- tetragonal PbTiO3 (P4mm), +1.5% shear strain between [110] and [001]: TASK calculated energy gap 2.8 eV